Within r²SCAN, ordered K<sub>0.5</sub>Li<sub>0.5</sub>Sn<sub>2</sub>I<sub>5</sub> (space group I422) (remark: doubtful) is found to have a conduction-band effective mass of 0.30 m0. Within LDA, ordered In<sub>0.2</sub>Ga<sub>0.2</sub>Al<sub>0.6</sub>P (space group R3m) (+3.6% biaxial (0001) strain at constant perpendicular cell length) is found to have a conduction-band effective mass of 0.12 m0.